DFT results

| compound | system | theory | remark | result |
|---|---|---|---|---|
| TiN (100), bare | reaction [C5H4N]* + Ru(tmm)(CO)3 → [C5H4N]Ru(tmm)(CO)2* + CO (Ru(tmm)(CO)3 = tricarbonyl(trimethylenemethane)ruthenium) at a full inhibitor layer of pyridine (bound by pyridine → C5H4N* + ½ H2; 4.5 per nm²), 1.78 nm² cell, gas at 10 Pa | transition-state theory on r2SCAN+rVV10 | not checked against measurements; from a constrained structure, not a true saddle; its electronic state is in doubt; with estimated vibrations | log10 of the prefactor of the reaction from the adsorbed state in s⁻¹ at 250 °C 11.3; log10(k/s⁻¹) from the adsorbed state at 250 °C -52.6 |
| electron-attachment-induced fragmentation of vapor-phase WCl5(C2H4) into WCl4(C2H4)⁻ and neutral Cl | - | ωB97M-V//ωB97X-D3(BJ) | not checked against measurements | 0 K thermochemical limit for the reaction -0.80 eV |